Computed values

Crystal, Symmetry, System, Theory, Remark, Formation energy E_f [eV]
double perovskite NbAlCa2O6, -, "neutral vacancy on the niobium sublattice, vs. pure elements, 40 atoms/cell", r2SCAN meta-GGA, -, 17.49
Au3InSnBi, R3, "neutral H interstitial, 24-atom cell, from the pure elements", GGA-PBEsol, -, 0.55
hexagonal Cu3Pt9B5, No. 189, "neutral vacancy on the copper sublattice, vs. pure elements, 34 atoms/cell", PET-OMat-S (machine-learned potential), -, 0.57
hexagonal Ca5P3H, No. 193, "neutral interstitial calcium, vs. pure elements, 36 atoms/cell", SOGGA, doubtful: it includes the strain energy of another functional's geometry, 2.55
orthorhombic NiNbSi, No. 74, "neutral vacancy on the niobium sublattice, vs. pure elements, 36 atoms/cell", GGA-PBEsol, -, 3.20
monoclinic Ag2H2OFI, No. 4, "neutral vacancy on the iodine sublattice, vs. pure elements, 28 atoms/cell", HSE06 hybrid DFT, doubtful: it includes the strain energy of another functional's geometry, 2.75
Zr4VCN4, P1, "neutral N vacancy (site 4 of 4), 30-atom cell, from the pure elements", PET-OMat-S (machine-learned potential), -, 3.24
tetragonal Au2Ba5O8, No. 139, "neutral vacancy on the oxygen sublattice, vs. pure elements, 30 atoms/cell", r2SCAN meta-GGA, -, 2.57
tetragonal MoCu2Te4, No. 82, "neutral antisite molybdenum on the copper sublattice, vs. pure elements, 35 atoms/cell", r2SCAN+rVV10, -, 1.14
Na2LaBiTe4, P2/m, "neutral La-on-Na antisite (site 2 of 2), 32-atom cell, from the pure elements", SevenNet-0 (machine-learned potential), -, -1.75
Ca2Ni4InSb3, P-4m2, "neutral Ni vacancy (site 1 of 3), 30-atom cell, from the pure elements", GGA-PBEsol, -, 0.43
tetragonal Al4Cu2Ni, No. 139, "neutral antisite aluminum on the nickel sublattice, vs. pure elements, 28 atoms/cell", HSE06 hybrid DFT, doubtful: it includes the strain energy of another functional's geometry, 2.69